Simulation summary

Ag₂SnSiTe₄ (Fmm2) by r2SCAN and r2SCAN+rVV10 -> static dielectric constant ε_0 18
Ba₂Bi₂O₂Se₃ (C2/m) by r2SCAN + SOC (remark: The undoped crystal's own electrons and holes change the coefficient by 10 μV/K or more up to 10¹⁸ per cm³ at 900 K, and the second set's often at heavier doping and lower temperature too. Those values hang on the gap, and on giving electrons and holes the same relaxation time. r2SCAN usually makes a gap too narrow. HSE06 gives these bands a gap of 1.42 eV) -> Seebeck coefficient S (undoped, DOS scattering, 600 K) 441 μV K⁻¹, Seebeck coefficient S (undoped, DOS scattering, 900 K) 120 μV K⁻¹
Y₃InO₆ (R3̄) by r2SCAN -> slope of the VB edge energy vs. temperature at T = 300 K in a fixed cell 0.29 meV/K, VBM ZPR (fixed lattice) 284 meV, VBM renormalization at 300 K without thermal expansion 328 meV
AgPtAsS₂ (Cmc2₁) by r2SCAN -> V/N 19 Å³/atom
ZrPd2 (I4/mmm) by r2SCAN -> temperature coefficient of resistance (TCR) at 300 K 0.35 % per K, electrical resistivity at 77 K 3.0 micro-ohm cm, 300 K resistivity of a 8 nm line along the most conductive of the three axes 27 micro-ohm cm, current-weighted electron mean free path at 300 K 9.7 nm, transport relaxation time τ_tr (Drude model, 300 K) 15 fs, electronic part of the thermal conductivity at 300 K derived from the electrical resistivity via the W–F law 46 W/m-K
Sr₃Si₂B₆O₁₆ (P1̄) by r2SCAN -> root mean square displacement (RMSD) of Sr along the crystallographic a axis at 298 K 0.084 Å, u_rms(Sr) along b at 298 K 0.083 Å, rms displacement of Sr along c at 298 K 0.082 Å, root mean square displacement (RMSD) of Si along the crystallographic a axis at 298 K 0.060 Å, u_rms(Si) along b at 298 K 0.071 Å, rms displacement of Si along c at 298 K 0.060 Å
Nd₂MgRuO₆ (P2₁/c) by r2SCAN -> root mean square displacement (RMSD) of Ru along the crystallographic a axis at 298 K 0.056 Å, u_rms(Ru) along b at 298 K 0.062 Å, rms displacement of Ru along c at 298 K 0.058 Å, root mean square displacement (RMSD) of O along the crystallographic a axis at 298 K 0.081 Å, u_rms(O) along b at 298 K 0.088 Å, rms displacement of O along c at 298 K 0.084 Å
hexagonal CrSi₂, T/K = 600 by r2SCAN -> cubic anharmonic force as a percentage of the harmonic force at classical thermal displacements 15, 4ph percentage of the scattering rate of heat-carrying modes 10, coherence contribution to lattice thermal conductivity in percent 4